Calculated properties

1. CsRb5Au2Ge8 (Pmm2): DFT (LDA) alloy formation enthalpy from the Pmmn parent compounds Rb3AuGe4 and Cs3AuGe4 -0.609 meV per atom